* MgCoGe (space group P4/nmm, #129): DFT (PBEsol) cell volume per atom 15.1 Å^3/atom